Calculated properties

We ran HSE06 hybrid DFT on the (010) monoclinic Cu2CdGeS3Se surface [Cm] (thickness t = 3.9 Å) and found that its calculated minimum direct band gap is 2.929 eV.
When orthorhombic PbSn2S2Se [Cmc21] is calculated with HSE06 hybrid DFT, the calculated minimum direct band gap is 1.224 eV.
We ran HSE06 hybrid DFT on the (110) tetragonal ordered ZnSe0.5Te0.5 surface [I-42d] (thickness t = 18.6 Å) and found that its calculated minimum direct band gap is 2.453 eV. Experiment gives bulk ZnSe0.5Te0.5 (alloy, F-43m) a band gap of 2.12 eV.
When the (010) monoclinic Sr2YSbO6 surface [P21/c] (thickness t = 11.7 Å) is calculated with HSE06 hybrid DFT, the calculated minimum direct band gap is 3.900 eV.